compound  space group  case  theory  result  measured
CrPt2Ni  I-4m2  -  r2SCAN  magnetic moment 0.16 μB per atom  -
TcF6  R-3, rhombohedral  -  r²SCAN+D3(BJ)  density 3.739 g/cm³; nearest-neighbor distance averaged over all atoms 1.825 Å; a-axis length 4.910 Å; c-axis lattice parameter 13.52 Å; average of the 6 shortest interatomic distances from the Tc site 1.825 Å  TcF6 (Im-3m): density 3 g/cm³
Cu3HfZr2  P4/mmm, tetragonal  -  HSE06  computed band gap 0.00 eV  -
WSc2  I4/mmm, tetragonal  constrained to the U2W lattice  r2SCAN  nearest-neighbor distance averaged over all atoms 2.823 Å; average of the 14 shortest interatomic distances from the Sc site 3.118 Å  -